ωB97X-D3(BJ) gives gaseous PMe2(tBu) (name: (tert-butyl)dimethylphosphine) a shortest centre–ligand P–C bond distance of 1.840 angstrom, a longest centre–ligand distance r_max(P–C) of 1.871 angstrom, a smallest C–P–C valence angle of 99 degrees and a maximum C-P-C angle of 103 degrees.